## rhombohedral CrAlBi2O6 (R3, rhombohedral)
r2SCAN+U results
total magnetic moment per atom: 0.00 Bohr magnetons per atom

## rhombohedral Pd2KSe3 (R-3m, rhombohedral)
r2SCAN+rVV10 shifted to the HSE06 gap results
calculated energy difference ΔE (absorption onset minus band gap): 0.03 eV
threshold energy for direct absorption of 10 per micrometer: 1.65 eV
coefficient of direct absorption for 589 nm light: 35 per μm
limiting efficiency of a 0.5-micrometre-thick solar cell based on the direct absorption spectrum: 32.0 %

## tetragonal Al3NiY4 (P4/mmm, tetragonal)
DFT-r2SCAN results
calculated E_g: 0.00 eV

## triclinic CsGdC2O6 (P-1, triclinic)
r2SCAN shifted to the HSE06 gap results
n_∞: 1.66
high-frequency dielectric constant: 2.75
index of refraction at 589 nm: 1.67
long-wavelength birefringence: 0.057
birefringence value (Δn) at λ = 589 nm: 0.060
V_d: 72

## tetragonal ordered Cd0.25Zn0.75Se (P-4m2, tetragonal)
r2SCAN+rVV10 results
K/μ: 2.63
speed of longitudinal sound waves: 4.21 km s⁻¹
transverse wave speed c_T: 2.11 km s⁻¹
mean sound velocity v_m: 2.37 km s⁻¹
Debye temperature (Θ_D): 245 K
lower limit of lattice thermal conductivity: 0.57 W/m-K

## orthorhombic PtYbSi (Pnma, orthorhombic)
DFT-r2SCAN results
electric field gradient V_zz at Si: 2.58 ×10²¹ V/m²
Si quadrupolar asymmetry parameter η_Q: 0.06

## Sc2HfPd (P4/mmm)
DFT-r2SCAN results
resistivity × MFP, worst axis: 33.5 ×10⁻¹⁶ Ω m²

## orthorhombic ScCuNa2F7 (Pnma, orthorhombic)
r2SCAN+U results
avg. Bader charge (Na): 0.91 e
avg. Bader charge (Cu): 1.46 e
avg. Bader charge (Sc): 2.26 e
avg. Bader charge (F): -0.79 e